DFT results

Task: estimate the DFT-PBEsol result for the point defect $\mathrm{Ba_{K}}$ in high-pressure rhombohedral KO$_{3}$Cl (1 of 7 replaced).
Answer: energy of substitution 0.28 eV

Task: estimate the DFT-PBEsol result for P substituting for C (next to 4 Si) in GeSi2C2Sn in P3m1 (1 in 8).
Answer: energy of substitution -1.10 eV

Q: What does LAK give for Ge substituting for Al (site 2 of 2) in D022 VAl3 in I4/mmm (1 in 27) (remark: doubtful: it includes the strain energy of another functional's geometry)?
A: The energy of substitution is 0.75 eV.

Q: What does PET-OMat-S (machine-learned potential) give for Mo substituting for W in NbWSe4 in P-6m2 (1 in 4) (remark: doubtful: it includes the strain energy of another functional's geometry)?
A: The energy of substitution is -0.36 eV.